Calculations on BaDy2O4 [Pnma] with r²SCAN yield a strongest infrared line of 247 cm-1, a strongest infrared line's intensity of 1950 km/mol, a total infrared intensity of 5628 km/mol and a highest polar longitudinal frequency of 580 cm-1.